An F atom (bonded to B; one of 2 alike) of intact adsorbed BF3 on Mo(110) surface with a 1/2 ML (2×1) oxygen overlayer in threefold sites (surface coverage 0.89 nm⁻²) was studied in r²SCAN+rVV10, where its F–B bond length equals 1.34 Å and its height h above the top non-H atom of the adsorbate-free slab equals 2.3 Å.